DFT results

Mo(CO)₆ adsorbed on O-precovered Mo(321) with 10.8 O atoms per nm², surface cell area 1.67 nm²
functional: rev-vdW-DF2
remark: this method missed its lab check on clean surfaces; an adsorbed state may be short-lived; it binds differently on the clean surface
adsorption energy relative to that on the clean surface (positive = destabilized): 4.87 eV

CH₃CH₂I adsorbed on Ru(0001) precovered with 2,3-dimethylbutadiene at 1.3 molecules per nm², 1.59 nm² cell, dmbd: 2,3-dimethylbutadiene
functional: r²SCAN+rVV10//rev-vdW-DF2
remark: the same calculation in rev-vdW-DF2 missed its lab check on clean surfaces; the clean surface's cell may differ in width
adsorption energy relative to that on the clean surface (positive = destabilized): 0.18 eV

chd adsorbed on Ir(111) precovered with 1.9 hfac per nm², 1.61 nm² cell, chd: 1,3-cyclohexadiene, hfac: hexafluoroacetylacetonate
functional: r²SCAN+rVV10//rev-vdW-DF2
remark: the same calculation in rev-vdW-DF2 missed its lab check on clean surfaces; the clean surface's cell may differ in width
adsorption energy relative to that on the clean surface (positive = destabilized): -0.02 eV